Simulation summary

amorphous In-Ga-Zn oxide (In:Ga:Zn = 3:1:2), O atom (of a hydroxyl; neighbours In at 2.14 Å (which has 6 O), In at 2.31 Å (6 O), In at 2.46 Å (6 O); H at 0.977 Å; 0.98 Å from the defect) at interstitial H (charge +1; as a hydroxyl; nearest metals In at 2.6 Å, In at 2.7 Å, In at 2.8 Å, Ga at 2.8 Å and In at 2.9 Å) / r2SCAN with half a core hole (remark: such values missed their lab check; a learned potential made the glass) / shift in the O K-edge absorption threshold with respect to the same atom without the defect: 2.19 eV / O K-edge XAS centroid shift vs. the same atom in the defect-free structure: 1.55 eV
In-Ga-Zn oxide (amorphous, 4:1:1 metal atomic ratio), O atom (of those within 4 Å) whose 1s level changes most at an O vacancy (charge +2) / LAK with a full core hole on r2SCAN geometries (remark: such values missed their lab check; a learned potential made the glass; some sites include a lasting rearrangement of the glass) / shift of the O K-edge absorption onset relative to the same atom without the defect, mean over the 5 sites bonded to 3 In: -0.18 eV / shift of the O K-edge absorption onset relative to the same atom without the defect, mean over the 6 sites bonded to 4 In: -0.18 eV / O K-edge XANES onset-energy shift relative to the defect-free host at the same atom, averaged over the 4 sites coordinated by 1 In, 1 Ga and 1 Zn: -0.33 eV / ⟨ΔE_centroid⟩ (O K-edge XAS, same atom with defect minus without, mean over 31 sites): -0.13 eV / shift of the intensity-weighted mean energy of the oxygen K-edge absorption from the same atom's defect-free value, minimum over 31 sites: -0.59 eV / O K-edge absorption centroid shift relative to the same atom without the defect, maximum over 31 sites: 0.73 eV
amorphous ternary oxide containing indium and zinc in a mole ratio of 1 to 3, O atom (of a hydroxyl; neighbours Zn at 1.97 Å (which has 4 O), Zn at 2.07 Å (4 O), In at 2.27 Å (5 O); H at 0.969 Å; 0.97 Å from the defect) at interstitial H (charge +1; as a hydroxyl; nearest metals Zn at 2.4 Å, Zn at 2.5 Å, Zn at 2.7 Å, In at 2.8 Å and Zn at 3.0 Å) / LAK with a full core hole on r2SCAN geometries (remark: such values missed their lab check; a learned potential made the glass) / shift in the O K-edge absorption threshold with respect to the same atom without the defect: 1.48 eV / O K-edge XAS centroid shift vs. the same atom in the defect-free structure: 0.95 eV
In-Ga-Zn oxide (amorphous, 1:1:2 metal atomic ratio), O atom (of a hydroxyl; neighbours Ga at 1.87 Å (which has 4 O), In at 2.16 Å (5 O); H at 1.006 Å; 1.01 Å from the defect) at interstitial H (charge +1; as a hydroxyl; nearest metals Ga at 2.5 Å, Zn at 2.6 Å, Ga at 2.7 Å, In at 2.7 Å and In at 2.8 Å) / r2SCAN with half a core hole (remark: such values missed their lab check; a learned potential made the glass; includes a lasting rearrangement of the glass) / shift in the O K-edge absorption threshold with respect to the same atom without the defect: 1.54 eV / O K-edge XAS centroid shift vs. the same atom in the defect-free structure: 1.62 eV
amorphous ternary oxide containing indium and zinc in a mole ratio of 5 to 1, O atom (neighbours Zn at 1.86 Å (which has 4 O), In at 2.03 Å (5 O), In at 2.12 Å (5 O); 2.11 Å from the defect) at an O vacancy (charge +2; the missing O was bonded to 3 In; nearest metals In at 2.1 Å, In at 2.1 Å, In at 2.7 Å, Zn at 3.0 Å and In at 3.8 Å) / r2SCAN with a full core hole (remark: such values missed their lab check; a learned potential made the glass) / shift in the O K-edge absorption threshold with respect to the same atom without the defect: -0.16 eV / O K-edge XAS centroid shift vs. the same atom in the defect-free structure: -0.13 eV
amorphous InGaZnO4 (cooled at 270 K/ps), O atom (neighbours Ga at 1.89 Å (which has 4 O), Ga at 1.91 Å (4 O), Ga at 1.98 Å (4 O); 1.68 Å from the defect) at an O vacancy (charge +2; the missing O was bonded to 1 In and 2 Ga; nearest metals Ga at 1.6 Å, Ga at 2.1 Å, In at 2.3 Å, In at 3.3 Å and Zn at 3.6 Å) / r2SCAN with half a core hole (remark: such values missed their lab check; a learned potential made the glass; includes a lasting rearrangement of the glass) / shift in the O K-edge absorption threshold with respect to the same atom without the defect: 0.03 eV / O K-edge XAS centroid shift vs. the same atom in the defect-free structure: -0.43 eV
In-Ga-Zn oxide (amorphous, 2:3:1 metal atomic ratio), O atom (neighbours Ga at 1.85 Å (which has 4 O), Ga at 1.86 Å (4 O), In at 2.13 Å (5 O); 3.92 Å from the defect) at an O vacancy (charge 0; the missing O was bonded to 1 In and 3 Ga; nearest metals In at 1.8 Å, Ga at 2.0 Å, Ga at 2.3 Å, Ga at 2.3 Å and Zn at 3.5 Å) / r2SCAN with a full core hole (remark: such values missed their lab check; a learned potential made the glass) / shift in the O K-edge absorption threshold with respect to the same atom without the defect: 0.19 eV / O K-edge XAS centroid shift vs. the same atom in the defect-free structure: -0.27 eV
In-Ga-Zn oxide (amorphous, 3:2:1 metal atomic ratio), O atom (neighbours Ga at 1.81 Å (which has 4 O), Zn at 2.00 Å (4 O), In at 2.08 Å (5 O); 2.46 Å from the defect) at an O vacancy (charge +2; the missing O was bonded to 1 In, 1 Ga and 1 Zn; nearest metals In at 2.2 Å, Ga at 2.5 Å, Zn at 2.7 Å, Zn at 2.7 Å and In at 3.5 Å) / r2SCAN with half a core hole (remark: such values missed their lab check; a learned potential made the glass) / shift in the O K-edge absorption threshold with respect to the same atom without the defect: 0.26 eV / O K-edge XAS centroid shift vs. the same atom in the defect-free structure: -0.18 eV
amorphous ternary oxide containing gallium and zinc in a mole ratio of 2 to 1, O atom (neighbours Ga at 1.83 Å (which has 4 O), Ga at 1.85 Å (4 O), Zn at 1.97 Å (4 O); 3.06 Å from the defect) at an O vacancy (charge +2; the missing O was bonded to 3 Ga; nearest metals Ga at 2.7 Å, Ga at 2.7 Å, Ga at 3.3 Å, Zn at 3.3 Å and Ga at 3.3 Å) / r2SCAN with half a core hole (remark: such values missed their lab check; a learned potential made the glass) / shift in the O K-edge absorption threshold with respect to the same atom without the defect: -0.15 eV / O K-edge XAS centroid shift vs. the same atom in the defect-free structure: -0.01 eV
In-Ga-Zn oxide (amorphous, 1:2:1 metal atomic ratio), O atom (neighbours Zn at 1.87 Å (which has 4 O), Ga at 1.90 Å (3 O), In at 2.04 Å (5 O); 3.27 Å from the defect) at an O vacancy (charge 0; the missing O was bonded to 2 Ga and 1 Zn; nearest metals Zn at 1.6 Å, Ga at 1.7 Å, Ga at 2.3 Å, Ga at 2.8 Å and Zn at 3.7 Å) / r2SCAN with a full core hole (remark: such values missed their lab check; a learned potential made the glass) / shift in the O K-edge absorption threshold with respect to the same atom without the defect: -0.19 eV / O K-edge XAS centroid shift vs. the same atom in the defect-free structure: 0.20 eV
In-Ga-Zn oxide (amorphous, 4:2:3 metal atomic ratio), O atom (neighbours Zn at 2.01 Å (which has 5 O), In at 2.11 Å (5 O), In at 2.12 Å (5 O), Ga at 2.15 Å (5 O); 2.77 Å from the defect) at an O vacancy (charge +2; the missing O was bonded to 2 In and 1 Ga; nearest metals In at 2.3 Å, In at 2.3 Å, Ga at 2.4 Å, Zn at 2.6 Å and Zn at 3.4 Å) / r2SCAN with half a core hole (remark: such values missed their lab check; a learned potential made the glass) / shift in the O K-edge absorption threshold with respect to the same atom without the defect: 0.04 eV / O K-edge XAS centroid shift vs. the same atom in the defect-free structure: 0.10 eV
In-Ga-Zn oxide (amorphous, 2:1:2 metal atomic ratio), O atom (neighbours Ga at 1.84 Å (which has 4 O), Zn at 1.87 Å (3 O), Zn at 1.91 Å (4 O); 3.33 Å from the defect) at an O vacancy (charge 0; the missing O was bonded to 2 In and 1 Zn; nearest metals In at 1.9 Å, Zn at 2.3 Å, Zn at 2.6 Å, In at 2.7 Å and Zn at 3.2 Å) / r2SCAN with a full core hole (remark: such values missed their lab check; a learned potential made the glass; it may ionize in a larger cell) / shift in the O K-edge absorption threshold with respect to the same atom without the defect: -0.01 eV / O K-edge XAS centroid shift vs. the same atom in the defect-free structure: 0.36 eV
In-Ga-Zn oxide (amorphous, 1:3:6 metal atomic ratio), O atom (neighbours Zn at 1.85 Å (which has 3 O), Ga at 1.96 Å (5 O), Zn at 1.98 Å (4 O), Zn at 2.10 Å (4 O); 3.27 Å from the defect) at an O vacancy (charge 0; the missing O was bonded to 4 Zn; nearest metals Zn at 1.6 Å, Zn at 1.8 Å, Zn at 1.9 Å, Zn at 2.6 Å and Ga at 3.5 Å) / r2SCAN with a full core hole (remark: such values missed their lab check; a learned potential made the glass) / shift in the O K-edge absorption threshold with respect to the same atom without the defect: -0.13 eV / O K-edge XAS centroid shift vs. the same atom in the defect-free structure: 0.13 eV
amorphous ternary oxide containing indium and zinc in a mole ratio of 1 to 2, O atom (neighbours Zn at 1.98 Å (which has 4 O), Zn at 1.99 Å (4 O), Zn at 2.00 Å (4 O), In at 2.08 Å (5 O); 2.38 Å from the defect) at an O vacancy (charge +2; the missing O was bonded to 2 In and 2 Zn; nearest metals In at 2.4 Å, Zn at 2.5 Å, Zn at 2.7 Å, In at 2.8 Å and Zn at 2.9 Å) / r2SCAN with a full core hole (remark: such values missed their lab check; a learned potential made the glass; includes a lasting rearrangement of the glass) / shift in the O K-edge absorption threshold with respect to the same atom without the defect: -0.31 eV / O K-edge XAS centroid shift vs. the same atom in the defect-free structure: 0.04 eV
amorphous ternary oxide containing indium and gallium in a mole ratio of 1 to 2, O atom (of a hydroxyl; neighbours Ga at 1.97 Å (which has 4 O), In at 2.21 Å (6 O), In at 2.42 Å (6 O); H at 0.995 Å; 1.0 Å from the defect) at interstitial H (charge +1; as a hydroxyl; nearest metals Ga at 2.3 Å, In at 2.6 Å, In at 2.6 Å, Ga at 2.7 Å and Ga at 2.7 Å) / r2SCAN with a full core hole (remark: such values missed their lab check; a learned potential made the glass) / shift in the O K-edge absorption threshold with respect to the same atom without the defect: 1.79 eV / O K-edge XAS centroid shift vs. the same atom in the defect-free structure: 1.04 eV
In-Ga-Zn oxide (amorphous, 2:1:3 metal atomic ratio), O atom (neighbours Ga at 1.87 Å (which has 4 O), Zn at 2.03 Å (4 O), In at 2.06 Å (3 O), Zn at 2.17 Å (4 O); 3.27 Å from the defect) at an O vacancy (charge +2; the missing O was bonded to 2 In and 2 Zn; nearest metals In at 2.4 Å, In at 2.4 Å, Zn at 2.6 Å, Zn at 3.4 Å and Zn at 3.5 Å) / r2SCAN with half a core hole (remark: such values missed their lab check; a learned potential made the glass) / shift in the O K-edge absorption threshold with respect to the same atom without the defect: -1.06 eV / O K-edge XAS centroid shift vs. the same atom in the defect-free structure: 0.05 eV